First-principles data

transition-state theory on HSE06-D3(BJ)//r²SCAN+rVV10 gives the reaction Mo(PhEt)2 → Mo(PhEt)* + PhEt (Mo(PhEt)2 = bis(ethylbenzene)molybdenum) on amorphous Al2O3 surface with an OH density of 7.2 nm⁻² (2.22 nm² cell, gas at 10 Pa) (remark: r2SCAN+rVV10 missed its lab check on sticking probabilities; a lower path may exist; one patch of a glass that a learned potential made; other bonds change too; the saddle may be that of another motion; the slab has a lower form; with estimated vibrations) a decadic logarithm of the rate coefficient in s⁻¹ for reaction out of the adsorbed state at 250 °C of -8.3.